A (001) slab of NbSe2Br2 (#2) was studied in r²SCAN+rVV10, where its ionization potential (semilocal DFT) equals 5.23 eV and its CBM depth below vacuum (semi-local functional) equals 4.12 eV. A (001) slab of Be9Te6Se2Br2 (#25) was studied in r²SCAN+rVV10, where its ionization potential (semilocal DFT) equals 5.51 eV and its CBM depth below vacuum (semi-local functional) equals 3.36 eV.